At the PET-OMat-S (machine-learned potential) level, CdHgZn₃S₅ (#160) (-1.6% biaxial strain parallel to (0001)) shows a volume of 22.1 Å³/atom.